Calculated properties

compound & space group & theory & MLIP transition-state energy for H2S dissociation on MLIP-relaxed structures [eV] & MLIP molecular adsorption energy of H2S (MLIP-relaxed structures) [eV] & H2S dissociation final-state energy EFS (adjacent fragments, ML potential energies and geometries) [eV] \\
\hline
Pt2Pb3(0001) & P6_3/mmc & PET-MAD & -0.15 & -0.29 & -0.65 \\